r²SCAN+rVV10 run on trigonal BaMg₂Sb₂(0001)/cubic cesium zirconium chloride (111) junction finished: work of separation W_sep = 0.251 J/m2, shortest interatomic distance across the interface = 2.76 Å, interface dipole Δ = 0.945 eV
r²SCAN+rVV10 run on hexagonal osmium(0001)/trigonal Sb₂Te(0001) junction finished: work of separation W_sep = 2.06 J/m2, shortest interatomic distance across the interface = 2.59 Å, work function of Os minus that of Sb₂Te = 0.993 eV
r²SCAN+rVV10 run on P-6m2 InSe(0001) on Fd-3m Si(110), fit 3 finished: work of separation W_sep = 0.661 J/m2, shortest interatomic distance across the interface = 2.27 Å, interface dipole Δ = 0.540 eV
r²SCAN+rVV10 run on cubic niobium(111)/orthorhombic BaCu₂S₂(001) junction (remark: this method failed a lab check: work of separation) finished: work of separation W_sep = 3.42 J/m2
r²SCAN+rVV10 run on cubic Hg₃S₂Cl₂(100)/cubic germanium(100) junction finished: work of separation W_sep = 1.28 J/m2, shortest interatomic distance across the interface = 2.26 Å, interface dipole Δ = 0.404 eV
r²SCAN+rVV10 run on cubic calcium pyroniobate (110)/tetragonal copper gallium sulfide (110) junction finished: work of separation W_sep = 0.696 J/m2, shortest interatomic distance across the interface = 1.89 Å, interface dipole Δ = -1.01 eV
r²SCAN+rVV10 run on P-3m1 MgBe2N2(0001) on P63/mmc MoTe2(0001) finished: work of separation W_sep = 0.377 J/m2, shortest interatomic distance across the interface = 3.15 Å, interface dipole Δ = -0.0290 eV
r²SCAN+rVV10 run on Pnma InSbS3(001) on R-3m GeSb2Te4(0001) finished: work of separation W_sep = 0.221 J/m2, shortest interatomic distance across the interface = 3.45 Å, interface dipole Δ = 0.0999 eV
r²SCAN+rVV10 run on Pnma Ni2Si(100) on Fm-3m CaF2(111) (remark: this method failed a lab check: work of separation) finished: work of separation W_sep = 1.06 J/m2
r²SCAN+rVV10 run on Fm-3m MgO(100) on Im-3 IrP3(100) finished: work of separation W_sep = 0.393 J/m2, shortest interatomic distance across the interface = 2.99 Å, interface dipole Δ = -0.508 eV
r²SCAN+rVV10 run on rhombohedral RbNdSe₂(101̄4)/cubic silicon(110) junction finished: work of separation W_sep = 0.719 J/m2, shortest interatomic distance across the interface = 2.36 Å, interface dipole Δ = -1.55 eV
r²SCAN+rVV10 run on monoclinic zirconium tritelluride (001)/cubic Co₂FeAl(110) junction finished: work of separation W_sep = 1.71 J/m2, shortest interatomic distance across the interface = 2.47 Å, work function of ZrTe₃ minus that of Co₂FeAl = -0.0469 eV